{"formula": "TiN (100), bare", "case": "reaction Co(CO)3(NO) → Co(CO)3* + NO*, surface cell area 1.16 nm²", "xc": "rev-vdW-DF2//r²SCAN+rVV10", "remark": "r2SCAN+rVV10 missed its lab check on barriers; its electronic state is in doubt; the adsorbed molecule has a nearly broken bond; the saddle may be that of another motion", "reaction barrier from the adsorbed state [eV]": 1.18}
{"formula": "bare W(110)", "case": "reaction [C6H5N]H* + Hf(NMe2)4 → [C6H5N]Hf(NMe2)3* + HNMe2 (Hf(NMe2)4 = tetrakis(dimethylamido)hafnium) at a full inhibitor layer of aniline (bound by aniline → C6H6N* + ½ H2; 2.7 per nm²), 1.48 nm² cell", "xc": "rev-vdW-DF2//r²SCAN+rVV10", "remark": "not checked against measurements", "transition-state energy relative to the separated reactants [eV]": 0.31, "reaction barrier from the adsorbed state [eV]": 1.13, "reaction energy to the adsorbed products, relative to the separated reactants [eV]": -0.65, "reaction energy from the separated reactants to the separated products [eV]": -0.39}
{"formula": "clean Ru(0001) surface", "case": "reaction [C4H10O3P]H* + HfCl4 → [C4H10O3P]HfCl3* + HCl at a full inhibitor layer of butylphosphonic acid (bound by BuPO3H2 → PC4H10O3* + ½ H2; 5.7 per nm²), less one molecule per cell,, surface cell area 1.57 nm²", "xc": "r²SCAN+rVV10", "remark": "not checked against measurements; a higher saddle may lie on the way; the reference layer relaxed to a lower form; the top may be a constrained point on the way into the layer", "transition-state energy relative to the separated reactants [eV]": 0.44}
{"formula": "bare Cu(111)", "case": "triethylaluminium adsorbed on a full inhibitor layer of butanethiol (bound by BuSH → C4H9S* + ½ H2; 6.1 per nm²), less one molecule per cell,, 1.48 nm² cell", "xc": "optB88-vdW//r²SCAN+rVV10", "remark": "not checked against measurements", "molecular E_ads, negative for exothermic adsorption [eV]": -0.88}
{"formula": "amorphous HfO₂ with 6.7×10¹⁴ OH/cm²", "case": "reaction [C4H10O3Si]H* + Hf(NMe2)4 → [C4H10O3Si]Hf(NMe2)3* + HNMe2 (Hf(NMe2)4 = tetrakis(dimethylamido)hafnium) at a full inhibitor layer of butyltrihydroxysilane (bound by Si(nBu)(OH)3 + OH* → SiC4H11O3* + H2O; 4.2 per nm²), surface cell area 1.19 nm²", "xc": "HSE06-D3(BJ)//r²SCAN+rVV10", "remark": "not checked against measurements; one patch of a glass that a learned potential made; the reference layer relaxed to a lower form", "transition-state energy relative to the separated reactants [eV]": -0.44, "reaction barrier from the adsorbed state [eV]": 0.30, "reaction energy to the adsorbed products, relative to the separated reactants [eV]": -1.10, "reaction energy from the separated reactants to the separated products [eV]": -0.95}
{"formula": "bare TiSi₂(001) in the C54 phase", "case": "reaction C2H5O* + H2O → EtOH + OH* at a full inhibitor layer of ethanol (bound by EtOH → C2H5O* + H*; 5.1 per nm²), at a gas pressure of 10 Pa, in a 1.57 nm² simulation cell", "xc": "transition-state theory on r²SCAN+rVV10", "remark": "this method missed its lab check on layers' densities and losses; a barrierless path may exist; other bonds change too; the reference surface relaxed to a lower form; the saddle may be that of another motion; the slab has a lower form; the surface rearranged as it relaxed", "base-10 logarithm of the reverse rate coefficient in s⁻¹ at 250 °C": 10.4}
{"formula": "methyl-functionalized amorphous SiO₂ (model of SiOCH) with 2.8 Si-CH₃/nm² and 1.4 OH/nm²", "case": "reaction O-[C3H9Si]* + SiH(NMe2)3 → O-SiH(NMe2)2* + [C3H9Si]NMe2 (SiH(NMe2)3 = tris(dimethylamino)silane) at a full inhibitor layer of (dimethylamino)trimethylsilane (bound by SiMe3(NMe2) + H* → SiC3H9* + C2H7N; 0.7 per nm²), surface cell area 1.45 nm²", "xc": "ωB97M-V//r²SCAN+rVV10", "remark": "not checked against measurements; from a constrained structure, not a true saddle; one patch of a glass that a learned potential made; the slab may have a lower form", "transition-state energy relative to the separated reactants [eV]": 0.91, "reaction barrier from the adsorbed state [eV]": 1.75}
{"formula": "unpassivated a-Al₂O₃ slab without adsorbates", "case": "bis(cyclopentadienyl)ruthenium adsorbed, at a gas pressure of 10 Pa, in a 1.11 nm² simulation cell", "xc": "transition-state theory on HSE06-D3(BJ)//r²SCAN+rVV10", "remark": "not checked against measurements; includes a rearrangement of the surface; one patch of a glass that a learned potential made", "base-10 logarithm of the equilibrium fractional coverage of the intact adsorbate at 250 °C, without reactions": -2.0}
{"formula": "NiAl (110), bare", "case": "reaction Ru(tmm)(CO)3 → Ru(CO)3* + tmm* (Ru(tmm)(CO)3 = tricarbonyl(trimethylenemethane)ruthenium), surface cell area 0.92 nm²", "xc": "rev-vdW-DF2//r²SCAN+rVV10", "remark": "not checked against measurements", "ΔE_rxn (separated reactants → adsorbed products, surface annealed) [eV]": -1.59}